Computed values

| Formula | Space group | Theory | Surface energy γ [J m-2] |
|---|---|---|---|
| tetragonal GeSiS4(1 1 2) | P-4m2 | r2SCAN+rVV10 | 0.70 |